First-principles data

Formula  Space group  Case  Theory  Result
IrZnGa2  P42/mnm  -  DFT (r2SCAN)  bulk modulus B 130 GPa
MgMnPd  P4/nmm  -  DFT (r2SCAN)  bulk modulus B 78 GPa
tetragonal Zr₅SnTe₂(101) surface  I4/mcm, tetragonal  -  r2SCAN+rVV10  E_surf 1.27 J m-2
BaLaY3Si3O13  P-3  -  Boltzmann equation in the hybrid HSE06  coherence fraction κ_C/κ_L at 300 K (HSE06, BTE) 30.39 %; κ_L,max/κ_L,min at 300 K (HSE06, BTE) 1.04; smallest eigenvalue of κ_lat (HSE06, phonon BTE, T = 300 K) 1.58 W/m·K; mean relative phonon linewidth at 300 K (HSE06) 3.1 %; average lattice thermal conductivity at 300 K from the Boltzmann transport equation (HSE06) 1.62 W/m·K
orthorhombic Sc₂SnSe₄  Pnma, orthorhombic  -  r2SCAN+rVV10  bulk modulus B 55 GPa
rhombohedral Mg₄VO₅  R3̄m, rhombohedral  temperature: 300  Boltzmann equation in r2SCAN+U  average phonon linewidth-to-frequency ratio at 300 K from the Boltzmann transport equation with r2SCAN+U 0.73 %; off-diagonal share of the phonon thermal conductivity at 300 K in an r2SCAN+U BTE calculation 6.37 %
monoclinic Cs₂HgSiTe₄  C2, monoclinic  -  DD-r2SCANH with spin-orbit coupling  calculated electronic band gap 2.24 eV
orthorhombic La₂HAsO₂  Cmcm, orthorhombic  -  r2SCAN+D4  mass density 5.97 g/cm^3; energy above the convex hull of competing phases 33 meV atom⁻¹
triclinic Bi₁₂WMo₃Te₂O₃₆  P1, triclinic  -  DFT (r2SCAN)  average volume per atom 13.5 A^3/atom
orthorhombic chromium tetraboride  Pnnm, orthorhombic  -  Meep, on r2SCAN  extinction ratio of the wire grid at 365 nm 33.3 dB; transmittance of the wire-grid polariser at a wavelength of 365 nm 64 %
PbBiFeHfO6  R3  -  r2SCAN+U  enthalpy of formation -2.15 eV per atom
rhombohedral AgIn₆Se₇  R3̄, rhombohedral  -  DFT-PBEsol  bulk modulus B 65 GPa
Mo2CH  R-3m  -  DFT (r2SCAN)  mass density 8.99 g/cm^3; energy above the convex hull of competing phases 38 meV atom⁻¹; cohesive energy per atom 5.42 eV per atom; density of states at the Fermi energy 0.44 per eV per atom
tetragonal Mg₂HfIr₂Ag  P4/mmm, tetragonal  -  DFT-PBEsol  phonon contribution to the resistivity at T = 300 K along the best-conducting axis, including spin-orbit effects 5.60 micro-ohm cm; ρ_max/ρ_min over crystal directions (SOC included) 2.91; Ziman resistivity ρ_e-ph at T = 77 K with spin-orbit coupling (SOC) 1.86 micro-ohm cm; temperature coefficient of the phonon-limited resistivity at 300 K with spin-orbit coupling 0.355 % per K; Drude electron collision time at 300 K with spin-orbit effects included 23.2 fs; PBEsol plasma energy including spin-orbit coupling 4.61 eV
rhombohedral Li₃Ni₃TaO₇  R3, rhombohedral  -  r2SCAN+U  enthalpy of formation -2.09 eV per atom
Cd5Zn19O24  Pmm2  -  hybrid DFT (HSE06)  mass density 5.94 g/cm^3; energy above the convex hull of competing phases 31 meV atom⁻¹